Simulation summary

Mg2PbSi [P63/mmc]
functional: DFT (r2SCAN)
electronic DOS in a window of about ±0.2 eV centered on the Fermi energy: 0.495 states/eV per atom

Ga4N3As [P3m1], +3% uniaxial strain along [1-100]
functional: r2SCAN+D4
electronic DOS in a window of about ±0.2 eV centered on the Fermi energy: 0.083 states/eV per atom

cubic LiPt₂ intermetallic [No. 227]
functional: DFT (PBE)
electronic DOS in a window of about ±0.2 eV centered on the Fermi energy: 0.387 states/eV per atom

tetragonal potassium nickel selenide (KNi₂Se₂) [No. 139]
functional: DFT (PBEsol)
electronic DOS in a window of about ±0.2 eV centered on the Fermi energy: 1.064 states/eV per atom

orthorhombic zirconium chromium nitride (ZrCr₃N₄) [No. 65]
functional: DFT (PBEsol)
remark: doubtful
electronic DOS in a window of about ±0.2 eV centered on the Fermi energy: 0.514 states/eV per atom
spin polarisation in the vicinity of the Fermi level: 43.61 %

orthorhombic LiNbSO [No. 25], -2.4% strain along [100], no Poisson relaxation
functional: DFT (PBE)
electronic DOS in a window of about ±0.2 eV centered on the Fermi energy: 0.292 states/eV per atom
Fermi-surface average of v_F: 2.767 10⁵ m/s
energy relative to the unstrained structure: 4.458 meV atom⁻¹
uniaxial stress σ (positive in tension): -3.732 GPa

orthorhombic BeSnCTe [No. 24], external pressure of 4.5 GPa
functional: DFT (PBEsol)
remark: doubtful
electronic DOS in a window of about ±0.2 eV centered on the Fermi energy: 0.182 states/eV per atom

trigonal Sn₂SSe₂Te [No. 156], external pressure of 4 GPa
functional: r2SCAN+D3(BJ)-ATM+SOC
electronic DOS in a window of about ±0.2 eV centered on the Fermi energy: 0.455 states/eV per atom